Computed values

Formula  Symmetry  Theory  Result
AgSrGe  #187  DFT-r2SCAN  4d orbital population per Ag atom (occupied states) 9.8; occupied Ag 4d band center relative to the Fermi level -5.01 eV; 4s orbital population per Ge atom (occupied states) 1.7; occupied Ge 4s band center relative to the Fermi level -8.18 eV; 4p orbital population per Ge atom (occupied states) 3.7; occupied Ge 4p band center relative to the Fermi level -1.76 eV
IrRh3K4Se8  #166  DFT-r2SCAN  3p orbital population per K atom (occupied states) 6.0; centre of gravity of the occupied K 3p states with respect to the top of the valence band -14.52 eV; 4d orbital population per Rh atom (occupied states) 8.0; centre of gravity of the occupied Rh 4d states with respect to the top of the valence band -2.22 eV; 5d orbital population per Ir atom (occupied states) 7.7; centre of gravity of the occupied Ir 5d states with respect to the top of the valence band -2.28 eV
Ce2BaK3O6  #12  r²SCAN+U  3p orbital population per K atom (occupied states) 5.9; occupied K 3p band center relative to the Fermi level -14.73 eV; 5p orbital population per Ba atom (occupied states) 5.8; occupied Ba 5p band center relative to the Fermi level -12.67 eV; 5d orbital population per Ce atom (occupied states) 1.4; occupied Ce 5d band center relative to the Fermi level -3.89 eV
Ga2MoTi5  #115  DFT-r2SCAN  4p orbital population per Ga atom (occupied states) 2.7; occupied Ga 4p band center relative to the Fermi level -2.60 eV
CaLiNa2Cl5  #36  r²SCAN+rVV10  3p orbital population per Cl atom (occupied states) 5.8; centre of gravity of the occupied Cl 3p states with respect to the top of the valence band -1.06 eV
Ir4MnCa2Si3  #115  DFT-r2SCAN  3d orbital population per Mn atom (occupied states) 5.6; occupied Mn 3d band center relative to the Fermi level -3.00 eV; 5d orbital population per Ir atom (occupied states) 8.3; occupied Ir 5d band center relative to the Fermi level -3.34 eV; 3p orbital population per Si atom (occupied states) 3.0; occupied Si 3p band center relative to the Fermi level -4.32 eV
Fe6Ti5Zr  #65  DFT-r2SCAN  4d orbital population per Zr atom (occupied states) 3.3; occupied Zr 4d band center relative to the Fermi level -2.87 eV; 3d orbital population per Ti atom (occupied states) 2.9; occupied Ti 3d band center relative to the Fermi level -2.45 eV; 3d orbital population per Fe atom (occupied states) 7.0; occupied Fe 3d band center relative to the Fermi level -2.07 eV
BiAl2Ca6  #71  DFT-r2SCAN  3p orbital population per Al atom (occupied states) 3.3; occupied Al 3p band center relative to the Fermi level -1.35 eV; 6s orbital population per Bi atom (occupied states) 1.9; occupied Bi 6s band center relative to the Fermi level -10.90 eV; 6p orbital population per Bi atom (occupied states) 4.7; occupied Bi 6p band center relative to the Fermi level -2.37 eV